F-terminated amorphous HfO2 (6.7 F nm⁻²), B atom (bonded to 3 Cl, and to O of the surface) of intact adsorbed BCl3, areal coverage of 0.84 per square nanometer
functional: HSE06 ΔSCF on r²SCAN+rVV10 geometries
remark: not checked against measurements; one small patch, and a learned potential made the glass; the surface is metastable, as it has a lower form
B 1s chemical shift referenced to the boron atom bonded to 3 Cl in the free BCl3 molecule: -1.45 eV

BN [F-43m, cubic], boron-on-nitrogen antisite defect (BN), charge +4, atom: B with 3 N at 1.57 to 1.58 Å and 4 B at 1.87 to 2.06 Å, part of the defect
functional: HSE06 ΔSCF on r²SCAN geometries
remark: such values missed their lab check, which had only other elements
ΔBE(B 1s) vs. defect-free bulk: 4.11 eV

fluorinated wurtzite ZnO(10-10), with 11.9 F per nm², B atom (in B2H6; bonded to 3 H, and to O of the surface) of reacted B2H6 (rearranged), coverage 0.75 per nm²
functional: HSE06 ΔSCF on r²SCAN+rVV10 geometries
remark: not checked against measurements; the surface is metastable, as it has a lower form; other products may be lower
chemical shift ΔEb of the boron 1s binding energy relative to boron bonded to 4 hydrogen atoms and to boron in B2H6 vapour: 0.02 eV

clean c-TaN(100) with a distorted structure, B atom (bonded to 3 F, and to N of the surface) of intact adsorbed BF3, areal coverage of 0.65 per square nanometer
functional: RPBE ΔSCF on r²SCAN+rVV10 geometries
remark: not checked against measurements; the thin slab distorts; the surface is metastable, as it has a lower form; the slab is probably too thin, so it may be 0.4 eV off
work-function-corrected B 1s binding energy shift vs. B with 3 bonded F neighbours in BF3 vapour (Φ of the adsorbate-free surface added): -5.18 eV

GaN, indium-boron pair (InGa–BGa), charge 0, atom: B with 4 N at 1.62 to 1.69 Å, part of the defect
functional: HSE06 ΔSCF on r²SCAN geometries
remark: such values missed their lab check, which had only other elements
B 1s BE shift referenced to the boron-on-gallium defect with charge 0: -0.05 eV

pristine copper (111) substrate, B atom (in B2H5; bonded to 3 H and B, and to 3 Cu of the surface) of the adsorbed product of the step B2H6 → H* + B2H5* (B2H6 dissociates at its B-H bond), areal coverage of 1.14 per square nanometer
functional: r²SCAN ΔSCF on r²SCAN+rVV10 geometries
remark: not checked against measurements; the product may have lower forms
B 1s CLS (reference: B bonded to 4 H and B in B2H6 gas, adsorbate-free surface WF added): -2.39 eV
initial-state contribution to the B 1s core-level shift relative to B bonded to 4 H and B in gas-phase B2H6 (work function of the adsorbate-free surface added): 1.46 eV
B 1s binding-energy shift due to final-state screening (relative to B with bonds to 4 H and B in B2H6 vapour, after adding the adsorbate-free surface's work function): -3.85 eV

bare amorphous Al2O3, B atom (in BCl2; bonded to 2 Cl, and to 2 O of the surface) of reacted BCl3 (split into BCl2 (on Al and O) and Cl (on Al)), coverage 0.90 per nm²
functional: PBEsol ΔSCF on r²SCAN+rVV10 geometries
remark: not checked against measurements; one small patch, and a learned potential made the glass; other products may be lower
B 1s chemical shift referenced to the boron atom bonded to 3 Cl in the free BCl3 molecule: -0.75 eV

pristine cobalt (0001) substrate, B atom (in B2H5; bonded to 3 H and B, and to 3 Co of the surface) of the adsorbed product of the step B2H6 → H* + B2H5* (B2H6 dissociates at its B-H bond), areal coverage of 1.19 per square nanometer
functional: r²SCAN ΔSCF on r²SCAN+rVV10 geometries
remark: not checked against measurements; the product may have lower forms
B 1s CLS (reference: B bonded to 4 H and B in B2H6 gas, adsorbate-free surface WF added): -2.30 eV
initial-state contribution to the B 1s core-level shift relative to B bonded to 4 H and B in gas-phase B2H6 (work function of the adsorbate-free surface added): 1.60 eV
B 1s binding-energy shift due to final-state screening (relative to B with bonds to 4 H and B in B2H6 vapour, after adding the adsorbate-free surface's work function): -3.90 eV